Simulation summary

[r2SCAN+rVV10] 2D heterostructure BiI3/Sb2Te3: interlayer binding energy per unit area = 11.1 meV/Å^2, vdW gap width = 3.71 Å, interface dipole Δ = -0.0120 eV
[r2SCAN+rVV10 with HSE06 band edges] Cmc21 Sr2Nb2O7(010) covered by Pnnm InS(010): valence band step from the substrate to the film = 2.67 eV, conduction band step from the substrate to the film = 0.507 eV
[r2SCAN+rVV10] Fm-3m Al(100) on Pnma SrZrO3(001), fit 4 (remark: this method failed a lab check: work of separation): work of separation (WoS) = 1.32 J m-2
[r2SCAN+rVV10 with HSE06 band edges] P4/nmm LaOCl(001) on P63/m LaBr3(10-11): valence band step from the substrate to the film = -0.671 eV, conduction band step from the substrate to the film = 0.528 eV
[r2SCAN+rVV10] Fm-3m ScSe(100) on P63/mmc BN(0001): shortest distance across the interface = 3.56 Å, interface dipole Δ = 0.253 eV
[r2SCAN+rVV10 with HSE06 band edges] Fm-3m CaS(100) on F-43m CdS(100), fit 2: valence band step from the substrate to the film = -0.367 eV, conduction band step from the substrate to the film = 0.919 eV
[r2SCAN+rVV10] Fd-3m ZnRh2O4(111) covered by P63/mmc Ti(10-11): shortest distance across the interface = 1.85 Å, interface dipole Δ = 0.371 eV
[r2SCAN+rVV10] Fd-3m Si(110) covered by Pbcn W2C(010) (remark: this method failed a lab check: work of separation): work of separation (WoS) = 3.80 J m-2
[r2SCAN+rVV10 with HSE06 band edges] Fm-3m NaCl(100) contacted by Fd-3m LaPt2(100) (remark: this method failed a lab check: a barrier's change between two metals on one substrate): Φ_Bn = 2.04 eV, Φ_Bp = 4.64 eV
[r²SCAN] Ge2O7Si2 (C2): magnetic moment = 0.00 Bohr magnetons per atom
[r²SCAN] CoFe4MnRh2 (P4/mmm): mean atomic volume = 12.7 Å³/atom
[r2SCAN+rVV10] Pcca BiGaO3(001) covered by P31c Si3N4(10-10): work of separation (WoS) = 2.34 J m-2, shortest distance across the interface = 1.65 Å, interface dipole Δ = 1.49 eV
[r2SCAN+rVV10 with HSE06 band edges] Im-3m Cr(110) on F-43m BeS(110) (remark: this method failed a lab check: a barrier's change between two metals on one substrate): Φ_Bn = 1.03 eV, Φ_Bp = 3.05 eV
[r2SCAN+rVV10] P-6m2 MoC(11-20) on P63/mmc BN(0001) (remark: this method failed a lab check: work of separation): work of separation (WoS) = 0.475 J m-2
[r2SCAN+rVV10 with HSE06 band edges] C2/m HgCdO2(11-1) contacted by P42/mnm RuO2(100) (remark: this method failed a lab check: a barrier's change between two metals on one substrate): Φ_Bn = 0.400 eV, Φ_Bp = 1.45 eV
[GGA-PBEsol] Ca2IrTaO6 (P21/c): mean atomic volume = 11.7 Å³/atom
[r2SCAN+rVV10 with HSE06 band edges] Pnna GeAsSe(001) covered by Fm-3m Ar(100): valence band step from the substrate to the film = -4.95 eV, conduction band step from the substrate to the film = 3.19 eV
[r²SCAN] Re4Ta3Zr (P4/mmm): formation enthalpy = -0.45 eV per atom
[r2SCAN+rVV10] BiScZr8 (Cmmm): mean atomic volume = 23.2 Å³/atom
[r2SCAN+rVV10] P4132 Nb3Al2C(100) covered by Fm-3m LaTe(100): work of separation (WoS) = 1.71 J m-2, shortest distance across the interface = 2.68 Å, work function of the film minus that of the substrate = -1.05 eV
[r2SCAN+rVV10] F-43m AlSb(100) covered by Fm-3m NbC(100) (remark: this method failed a lab check: work of separation): work of separation (WoS) = 1.33 J m-2
[r2SCAN+rVV10] Fm-3m AcH2(111) on Fm-3m LiCl(100), fit 2: shortest distance across the interface = 2.00 Å, interface dipole Δ = 0.0692 eV
[HSE06 with spin-orbit coupling where it matters, averaged at 300 K] MgInF3 (Pm-3m): HSE06 mean hole effective mass m_h* = 1.38 m₀
[r2SCAN+rVV10] I4/mmm MoSi2(101) on P63mc AlN(0001)A, fit 2 (remark: this method failed a lab check: work of separation): work of separation (WoS) = 3.02 J m-2
[r²SCAN] B4TaZr (P6/mmm), (10-12) surface plane: workfunction = 4.28 eV
[HSE06 with r2SCAN's spin-orbit shift] 2D heterostructure Bi2Te2S/ZrNBr: calculated band gap of the bottom layer = 2.58 eV
[r2SCAN+rVV10 with HSE06 band edges] P63/mmc Mg(0001) on Fm-3m K2Te(111) (remark: this method failed a lab check: a barrier's change between two metals on one substrate): Φ_Bn = 1.43 eV, Φ_Bp = 1.35 eV
[r²SCAN] AlCu2GaO4 (P2/m): electronic dielectric permittivity ε_el (r2SCAN meta-GGA) = 5.35
[r2SCAN+rVV10] P2/c ZnWO4(010) covered by Fm-3m Au(111): shortest distance across the interface = 2.76 Å, interface dipole Δ = 0.0801 eV
[r2SCAN+rVV10 with HSE06 band edges] R-3m RbHoSe2(10-11) covered by Fm-3m CaSe(100), fit 2 (remark: 4f levels left out): valence band step from the substrate to the film = 0.526 eV, conduction band step from the substrate to the film = 0.809 eV
[r2SCAN+rVV10] Fm-3m Li3Sb(100) covered by Fm-3m Au(111), fit 4 (remark: this method failed a lab check: work of separation): work of separation (WoS) = 1.50 J m-2
[r²SCAN] NTa3 (C2221): formation enthalpy = -0.75 eV per atom